DFT-PBEsol gives Na2Ta2SeS3 (#156) a min. optical phonon freq. at Γ (imag. as negative) of 39.25 1/cm.

PET-MAD-S 1.6 (machine-learned potential) gives TiTaSb (I4/mmm) a min. optical phonon freq. at Γ (imag. as negative) of 89.52 1/cm.

PET-OMat-S (machine-learned potential) gives barium rhodium antimonide (BaRh2Sb) (#166) a min. optical phonon freq. at Γ (imag. as negative) of 54.87 1/cm.

SevenNet-l3i5 (machine-learned potential) predicts that intermetallic VPd2Zn (#123) has a min. optical phonon freq. at Γ (imag. as negative) of 83.15 1/cm.

PET-OMat-S (machine-learned potential) gives intermetallic CaNiGa4 (#51) a min. optical phonon freq. at Γ (imag. as negative) of 58.52 1/cm.

DFT-PBEsol gives strontium indium phosphide (SrInP) (#129) a min. optical phonon freq. at Γ (imag. as negative) of 53.82 1/cm.

PET-OMAD-S (machine-learned potential) gives copper gold telluride (CuAu2Te4) (#12) a min. optical phonon freq. at Γ (imag. as negative) of 38.70 1/cm.

MACE-MPA-0 (machine-learned potential) predicts that intermetallic Pd2Ni2AgIn5 (#156) has a min. optical phonon freq. at Γ (imag. as negative) of 48.09 1/cm.

PET-OMAD-S+D3(BJ) (machine-learned potential) predicts that Li4SrAs2 (R-3m) has a min. optical phonon freq. at Γ (imag. as negative) of 98.22 1/cm.

DFT-PBEsol gives intermetallic MgRh2 (#194) a min. optical phonon freq. at Γ (imag. as negative) of 64.79 1/cm.

PET-OMat-S (machine-learned potential) gives yttrium zirconium nitride (YZr5N6) (#12) a min. optical phonon freq. at Γ (imag. as negative) of 136.4 1/cm.

SevenNet-0 (machine-learned potential) gives iridium palladium silicide (Ir2PdSi2) (#127) a min. optical phonon freq. at Γ (imag. as negative) of 37.77 1/cm.